DFT results

formula & case & functional & remark & initial-state contribution to the Zn 1s binding energy shift from the average over Zn atoms in the defect-free film [eV] & ΔE$_{B}$(Zn 1s, initial state) with respect to the same site in the defect-free cell [eV] \\
\hline
amorphous gallium-zinc oxide (1:2 Ga:Zn) & Zn atom (bonded to 4 O; 3.63 Å from the defect) at an O vacancy (charge 0; the missing O was bonded to 2 Ga and 1 Zn; nearest metals Zn at 1.5 Å, Ga at 1.9 Å, Ga at 2.4 Å, Zn at 3.2 Å and Zn at 3.4 Å) & r2SCAN & not checked against measurements; a learned potential made the glass; with the core hole its sign may differ & 0.10 & 0.09 \\